DFT results

Substitutional S on the N site (next to 1 As) in Mg2AsN3 (#36) (site fraction 1/24) was studied in hybrid DFT (HSE06) (remark: doubtful: a label or description may not fit the structure that was computed), where its mean separation between the doped site and its nearest neighbour (NN) equals 2.308 Å.

Se substituting for O in H4CdCN2OCl2 (P-1) (1 in 4) was studied in rVV10, where its mean separation between the doped site and its nearest neighbour (NN) equals 1.901 Å and its volume change per atom equals 4.770 %.